- K2Li3F5 [No. 38]: r2SCAN distance between the nearest lithium and fluorine atoms 1.81 Å, distance between the nearest potassium and fluorine atoms 2.64 Å
- K4IrH6 [No. 229]: r2SCAN R(450 nm) 6 %, R(550 nm) 2 %, R(633 nm) 2 %, R(650 nm) 3 %